Simulation summary

PtBi₂ (No. 157) by r²SCAN+D4 -> compression modulus 52 GPa